| Crystal | Symmetry | Case | Functional | Effective mass of electrons [m0] |
|---|---|---|---|---|
| Sn2Si3C5 | R3m | +3% biaxial strain in the (10-10) plane | PBEsol | 0.32 |